DFT results

| Compound | Symmetry | Case | Method | Remark | Result |
|---|---|---|---|---|---|
| PbZrO2Se | P4/mmm | at 10 GPa | GGA-PBEsol | doubtful: the cell may not be fully relaxed | mh* (harmonic average over directions) 0.160 m_0 |
| LuYAl2O6 | P4/mmm | - | GGA-PBEsol | - | mh* (harmonic average over directions) 0.728 m_0 |
| In3Ga2Al3P8 | Cm | +0.75% biaxial strain in the (001) plane | r²SCAN | - | mh* (harmonic average over directions) 0.296 m_0; strain energy 1.238 meV per atom; average of the two in-plane principal stresses (tension taken as positive) 1.229 GPa |
| monoclinic Sn2LaTaO6 | C2/m, #12 | - | revPBE | doubtful | mh* (harmonic average over directions) 1.051 m_0 |